Calculated properties

crystal  system  method  remark  log10(r_net / s⁻¹) per site at 150 °C, competing reactions neglected  log10(r_net / s⁻¹) per site at 250 °C, competing reactions neglected  log10(r_net / s⁻¹) per site at 350 °C, competing reactions neglected
bare W(110)  reaction [C6H13S]* + HfCl4 → Cl* + [C6H13S]HfCl3 at a full inhibitor layer of hexanethiol (bound by HexSH → C6H13S* + ½ H2; 6.1 per nm²), 1.48 nm² cell, gas at 10 Pa  transition-state theory on r2SCAN+rVV10  not checked against measurements; a higher saddle may lie on the way; an unconfirmed saddle; with estimated vibrations  -25.1  -20.5  -17.3